Simulation summary

Formula & Symmetry & Theory & Result \\
\hline
SrW$_2$O$_6$ & C2/m & r2SCAN+U & avg. on-site spring constant k of Sr 90 N/m; avg. on-site spring constant k of W 563 N/m; avg. on-site spring constant k of O 233 N/m \\
CdGeAsP & Cc & r2SCAN & avg. on-site spring constant k of Cd 92 N/m; avg. on-site spring constant k of Ge 189 N/m; avg. on-site spring constant k of As 159 N/m; avg. on-site spring constant k of P 170 N/m \\
Ga4SnSb2Se & I-42m & r2SCAN+rVV10 & avg. on-site spring constant k of Ga 123 N/m; avg. on-site spring constant k of Sn 155 N/m; avg. on-site spring constant k of Sb 156 N/m; avg. on-site spring constant k of Se 104 N/m \\
KGdTe$_2$ & R$\bar{3}$m & r2SCAN+rVV10 & avg. on-site spring constant k of K 32 N/m; avg. on-site spring constant k of Gd 96 N/m; avg. on-site spring constant k of Te 74 N/m \\
SrBiO$_2$Cl & Cmcm & r2SCAN & avg. on-site spring constant k of Sr 104 N/m; avg. on-site spring constant k of Bi 271 N/m; avg. on-site spring constant k of O 164 N/m; avg. on-site spring constant k of Cl 27 N/m \\
LiMnVF6 & P321 & r2SCAN+U & avg. on-site spring constant k of Li 55 N/m; avg. on-site spring constant k of Mn 155 N/m; avg. on-site spring constant k of V 398 N/m; avg. on-site spring constant k of F 112 N/m \\
Sr$_6$CoRu$_2$O$_{12}$ & C2/m & r2SCAN+U & avg. on-site spring constant k of Sr 108 N/m; avg. on-site spring constant k of Co 209 N/m; avg. on-site spring constant k of Ru 591 N/m; avg. on-site spring constant k of O 167 N/m \\
CsHoZnSe$_3$ & Cmcm & r2SCAN+rVV10 & avg. on-site spring constant k of Cs 29 N/m; avg. on-site spring constant k of Ho 122 N/m; avg. on-site spring constant k of Zn 96 N/m; avg. on-site spring constant k of Se 103 N/m \\
C$_5$H$_{10}$N$_2$O & Cc & r2SCAN+rVV10 & avg. on-site spring constant k of C 821 N/m; avg. on-site spring constant k of H 224 N/m; avg. on-site spring constant k of O 492 N/m; avg. on-site spring constant k of N 732 N/m \\
Ag3CuS2 & I41/a & r2SCAN & avg. on-site spring constant k of Ag 50 N/m; avg. on-site spring constant k of Cu 114 N/m; avg. on-site spring constant k of S 119 N/m \\
calcium pyrovanadate (Ca$_2$V$_2$O$_7$) & P$\bar{1}$ & r2SCAN & avg. on-site spring constant k of Ca 114 N/m; avg. on-site spring constant k of V 736 N/m; avg. on-site spring constant k of O 242 N/m \\
CdI2-type SiS2 & P-3m1 & r2SCAN+rVV10 & avg. on-site spring constant k of Si 216 N/m; avg. on-site spring constant k of S 173 N/m \\
Hf$_2$ZrPt$_4$Sb$_4$ & I$\bar{4}$2m & r2SCAN & avg. on-site spring constant k of Hf 210 N/m; avg. on-site spring constant k of Zr 212 N/m; avg. on-site spring constant k of Pt 179 N/m; avg. on-site spring constant k of Sb 161 N/m \\
Ti$_2$InN MAX phase & - & r2SCAN & avg. on-site spring constant k of Ti 210 N/m; avg. on-site spring constant k of In 116 N/m; avg. on-site spring constant k of N 231 N/m \\
silver chromate (Ag$_2$CrO$_4$) & Fd$\bar{3}$m & r2SCAN & avg. on-site spring constant k of Ag 54 N/m; avg. on-site spring constant k of Cr 875 N/m; avg. on-site spring constant k of O 215 N/m \\
GeRuTe & P2$_1$/c & r2SCAN & avg. on-site spring constant k of Ge 149 N/m; avg. on-site spring constant k of Ru 238 N/m; avg. on-site spring constant k of Te 197 N/m \\